In3GaO6 (R-3) by r2SCAN meta-GGA -> frequency of the most intense Raman mode 317 cm⁻¹, area percentage of the strongest Raman peak 18, scattering efficiency per unit path length and solid angle of the strongest Raman peak 25 ×10⁻⁹ per cm per sr, Raman scattering efficiency integrated over the whole spectrum 140 ×10⁻⁹ per cm per sr, average high-frequency dielectric constant ε∞ 4.23
Bi2NiAlO6 (R3) by r2SCAN+U -> 1D u_rms(Bi) at 298 K 0.071 Å, 1D u_rms(Ni) at 298 K 0.067 Å, 1D u_rms(Al) at 298 K 0.066 Å, 1D u_rms(O) at 298 K 0.080 Å
Ge1 K1 S4 Tb1 (P21), temp. 300 K by r2SCAN+rVV10 -> median speed of heat-carrying phonons along the highest-κ direction 1.8 km/s, median phonon lifetime (heat-carrying modes, κ_max direction) 8.2 ps
Na1 Nd1 O2 (I41/amd) by r2SCAN meta-GGA -> cell volume per atom 15.4 A^3/atom